1. rhombohedral ZrScP<sub>2</sub> [R-3m]: MACE-MPA-0 (machine-learned potential) volume 18 Å³/atom
2. MnCo2Al3 [P4/mmm]: PBEsol density of states within about 0.2 eV of the Fermi level 0.497 states/eV per atom, spin polarisation near the Fermi level -18.71 %, shear modulus (Hill average) 107.8 GPa, Young's modulus (Hill average) 268.2 GPa, elastic constant C11 300.8 GPa, elastic constant C12 115.0 GPa
3. hexagonal SnTa<sub>4</sub>C<sub>2</sub>As [P-6m2]: r2SCAN bulk modulus 202 GPa
4. hexagonal Fe<sub>2</sub>CuAgO<sub>4</sub> [P-6m2]: r2SCAN formation energy -1.2 eV/atom
5. monoclinic In<sub>2</sub>Ru<sub>8</sub>TiSc<sub>5</sub> [P2/m]: N12 formation energy -0.4 eV/atom
6. CsIF6 [R-3m]: MS2 (remark: doubtful) hole mass (harmonic mean over directions) 5.250 m_e
7. Zr6MoWN12 [Cm], +1% uniaxial strain along [010]: r2SCAN mean electron effective mass 0.96 m_e
8. monoclinic ordered Cs<sub>1.5</sub>K<sub>0.5</sub>AgAs [Pm]: HSE06 calculated smallest direct gap 1.525 eV, hole mass (harmonic mean over directions) 1.717 m_e, shear modulus (Hill average) 6.61 GPa, Young's modulus (Hill average) 17.54 GPa, Poisson's ratio (Hill average) 0.327, longitudinal speed of sound in a polycrystal 2.363 km/s
9. trigonal Hf<sub>3</sub>S<sub>4</sub>SeTe [P3m1], (0001) plane strained biaxially by -0.8%: r2SCAN+D3(BJ) lattice constant a 3.653 Å, lattice constant c 18.39 Å, density 6.800 g/cm³, mean distance to the nearest neighbour 2.594 Å, shortest distance from Te to its first shell of neighbours 2.858 Å, longest distance from Te to its first shell of neighbours 2.858 Å
10. tetragonal Al<sub>3</sub>CoIr<sub>2</sub> [P4/mmm]: PBEsol formation energy -0.8 eV/atom
11. monoclinic Ga<sub>4</sub>InHg<sub>2</sub> [C2/m]: PET-MAD-S 1.6 (machine-learned potential) formation energy 0.1 eV/atom
12. orthorhombic ZnPd<sub>3</sub> [Imm2]: PBEsol density 11.22 g/cm³, mean distance to the nearest neighbour 2.565 Å, lattice constant a 2.895 Å, lattice constant b 8.838 Å, lattice constant c 4.451 Å, mean distance from the Pd site to its 12 nearest neighbours 2.769 Å